Calculated properties

r²SCAN shifted to the HSE06 gap gives SiP2O7 [P-1] an index of refraction at 589 nm along a principal axis tilted 42° from b of 1.60, a refractive index at 589 nm at 29° to the c axis of 1.61 and a n(589 nm) at 30° from the a axis of 1.62.

r²SCAN+rVV10 predicts that orthorhombic NaGaSeS [I212121, No. 24] has a shortest Ga–S bond length of 2.28 Å, a shortest Ga–Se bond length of 2.40 Å and a shortest Na–S bond length of 2.77 Å.

r2SCAN gives NiCr2Te4 [Fd-3m] a formation enthalpy of -0.35 eV atom⁻¹.

r²SCAN+rVV10 predicts that monoclinic GdYBr3 (gadolinium yttrium bromide) [C2/m, No. 12] has a splitting between the top valence band and the next same-spin band of 0.00 eV.

r²SCAN+rVV10 gives orthorhombic RbUZrTe5 (rubidium uranium zirconium telluride) [Pmma, No. 51] a volume of 34.1 Å^3/atom.

r2SCAN gives MoO3 [Pc] a stiffness coefficient c44 of 45.7 GPa, a stiffness coefficient c55 of 52.3 GPa, a stiffness coefficient c66 of 12.1 GPa, a stiffness coefficient c15 of 0.5 GPa, a stiffness coefficient c25 of -1.0 GPa and a stiffness coefficient c35 of -8.7 GPa.

r2SCAN gives tetragonal HfRh5As (hafnium rhodium arsenide) [P4/mmm, No. 123] a Hf 5d electron count per atom (filled states) of 2.8, a mean energy of the filled hafnium 5d states measured from the Fermi level of -2.70 eV, a Rh 4d electron count per atom (filled states) of 8.2, a mean energy of the filled rhodium 4d states measured from the Fermi level of -2.49 eV, an As 4s electron count per atom (filled states) of 1.5 and a mean energy of the filled arsenic 4s states measured from the Fermi level of -12.48 eV.

r2SCAN predicts that hexagonal Sc4AuC3 (scandium gold carbide) [P63/mmc, No. 194] has an ε2^inter(0.5 eV) of 17, an ε2^inter(0.75 eV) of 27, an ε2^inter(1 eV) of 13, an ε2^inter(1.25 eV) of 19, an ε2^inter(1.5 eV) of 32 and an ε2^inter(2 eV) of 29.

r2SCAN gives monoclinic Cu4NiGe2S7 [C2, No. 5] a Cu 3d electron count per atom (filled states) of 9.7, a mean energy of the filled copper 3d states measured from the Fermi level of -2.33 eV, a Ni 3d electron count per atom (filled states) of 8.6, a mean energy of the filled nickel 3d states measured from the Fermi level of -2.82 eV, a Ge 4s electron count per atom (filled states) of 1.3 and a mean energy of the filled germanium 4s states measured from the Fermi level of -10.92 eV.

r2SCAN predicts that rhombohedral Co-Ir-Zn compound CoIr2Zn [R3m, No. 160] has an ε2^inter(0.5 eV) of 67, an ε2^inter(0.75 eV) of 48, an ε2^inter(1 eV) of 46, an ε2^inter(1.25 eV) of 42, an ε2^inter(1.5 eV) of 40 and an ε2^inter(2 eV) of 28.

r²SCAN shifted to the HSE06 gap predicts that monoclinic FrKSnO3 (francium potassium tin oxide) [C2/c, No. 15] has a direct absorption edge (α = 1 μm⁻¹) of 3.75 eV, a computed absorption edge offset above Eg of 0.29 eV, a direct absorption edge (α = 10 μm⁻¹) of 4.83 eV, a direct absorption coefficient at 589 nm of 0.00 per μm and a limiting efficiency of a 0.5-micrometre-thick solar cell based on the direct absorption spectrum of 0.6 %.

r2SCAN predicts that orthorhombic Y-Ru-Zn compound Y3Ru2Zn3 [Cmcm, No. 63] has an ε2^inter(0.5 eV) of 57, an ε2^inter(0.75 eV) of 45, an ε2^inter(1 eV) of 37, an ε2^inter(1.25 eV) of 29, an ε2^inter(1.5 eV) of 26 and an ε2^inter(2 eV) of 23.

r²SCAN+rVV10 predicts that tetragonal Sr2Ca4Sb3F2 [I4/mmm, No. 139] has a 450 nm reflectance of 33 %, a 550 nm reflectance of 26 %, a 633 nm reflectance of 20 % and a 650 nm reflectance of 19 %.

r2SCAN predicts that Sr3Al8 [Immm] has a ρλ figure of merit along the worst transport axis of 84.6 ×10⁻¹⁶ Ω m².

r2SCAN gives the 151Eu Mössbauer spectrum of RbEu(SeO4)2 [C2/m] an isomeric shift of Eu referred to EuF3 of 1.3 mm/s.

r2SCAN gives La3Sn4Bi [I4/mcm] a DOS at EF with SOC of 0.62 per eV per atom.

r2SCAN gives rhombohedral Y-Au-Zn compound YAu4Zn3 [R-3m, No. 166] a bandwidth of hyperbolic dispersion of 0.00 eV and an average interband dielectric loss factor ε″ over the 800–2500 nm band of 41.

r2SCAN gives Fr4Ag3F10 [I4/mmm] an Ag 4d PDOS at EF (states/eV/Ag atom) of 0.67 and a F 2p PDOS at EF (states/eV/F atom) of 0.16.

r²SCAN+rVV10 predicts that Ba3PoSe2 [P-3m1] has a mean Bader basin volume V_Bader of Ba of 29.2 Å^3, a mean Bader basin volume V_Bader of Po of 56.6 Å^3 and a mean Bader basin volume V_Bader of Se of 44.9 Å^3.

r²SCAN+U predicts that monoclinic GaUBr5 (gallium uranium bromide) [C2/c, No. 15] has a VB effective density of states at room temperature of 3.5e+19 cm^-3, a splitting between the top valence band and the next same-spin band of 0.12 eV and a separation of the valence-band edges of the two spin channels of 0.21 eV.

r2SCAN predicts that LaAu4Ge2 [Cmmm] has an electric field gradient Vzz at La of -2.99 ×10²¹ V/m², an electric field gradient asymmetry η at the lanthanum nucleus of 0.18, a La quadrupolar coupling constant CQ (absolute value) of 14.9 MHz, a highest zero-field quadrupole resonance frequency of the La nuclei of 3.18 MHz, an electric field gradient Vzz at Ge of 6.14 ×10²¹ V/m² and an electric field gradient asymmetry η at the germanium nucleus of 0.06.

r²SCAN+rVV10 gives rhombohedral Cs3Zr7BCl20 [R-3c, No. 167] a formation enthalpy of -2.24 eV atom⁻¹.

r2SCAN predicts that hexagonal RhIn6Ge2 (rhodium indium germanide) [P-62m, No. 189] has a 400–700 nm absorption cross section per volume of a sphere in water in the small-particle limit of 9.0 μm²/μm³ and a 700–1350 nm absorption cross section per volume of a sphere in water in the small-particle limit of 2.5 μm²/μm³.

r2SCAN gives tetragonal Fe-Ni-Al compound FeNi3Al4 [P4/mmm, No. 123] an ε2^inter(3 eV) of 11 and an ε2^inter(5 eV) of 9.0.